Simulation summary

Crystal & Space group & System & Method & Remark & Electron affinity (EA) [eV] \\
\hline
Pd₂Se₃ & - & 2D form & DFT (PBEsol) & - & 4.32 \\
AuBa₂O₂I & No. 166 & (112̄0) facet, 8.7 Å film & r2SCAN meta-GGA & - & 1.35 \\
RbCs₂AsF₆ & No. 225 & (1 1 0) facet, 10.0 Å film & r2SCAN-L & - & 1.23 \\
MnAg₃F₇ & No. 8 & (0 1 0) facet, 10.6 Å film & HSE03 & doubtful: this k-mesh is coarse for a metal & 4.79 \\
MnTeMoO6 & - & sheet & DFT (PBEsol) & - & 4.88 \\
TiSn2S6 & R-3 & sheet, 1 layer & HSE06+D3 & - & 5.94 \\
Cd2OSe & I-42d & (110) surface, 3.9 Å film & HISS & - & 3.58 \\
Sn2S3 & - & sheet & WC & - & 4.63 \\